Within r2SCAN+rVV10, Co incorporated on the Pt sublattice in tetragonal Ni2PdPt2Fe5 in No. 123 (12.5% Co doping) is found to have a density of states within about 0.4 eV of the Fermi energy of 0.693 states/eV per atom, a DOS spin polarization near EF of -59.60 %, a total spin magnetic moment of the cell of 72.48 μ_B and a largest local spin magnetic moment μ_spin of 3.187 μ_B.